Calculated properties

adsorbate-free Co(0001), surface Co atom (bonded to 9 Co, and to N and Si of the adsorbate; 0.2 Å above the adsorbate-free surface's top heavy atom; one of 2 alike) beside reacted SiH(NMe2)3 (split into C6H18N3Si (on Co) and H (on Co)), coverage 1.19 per nm²; r²SCAN ΔSCF on r²SCAN+rVV10 geometries (remark: its lab check passed, but had no case like this; its calibration, in a metal, may not carry over; other products may be lower; about the mean of a spin-split line); core-level Co 2p3/2 binding energy (from the Fermi level, calibrated to one measured line) 778.41 eV
adsorbate-free (111) surface of CoSi2 with Si/Co/Si as its top three atomic layers, surface Co atom (bonded to 7 Si, and to Cl of the adsorbate; 0.5 Å below the adsorbate-free surface's top heavy atom) beside reacted Si2Cl6 (split into Cl5Si2 (on Co) and Cl (on Co and Si)), coverage 0.91 per nm²; RPBE ΔSCF on r²SCAN+rVV10 geometries (remark: its lab check passed, but had no case like this; its calibration, in a metal, may not carry over; other products may be lower); core-level Co 2p3/2 binding energy (from the Fermi level, calibrated to one measured line) 778.30 eV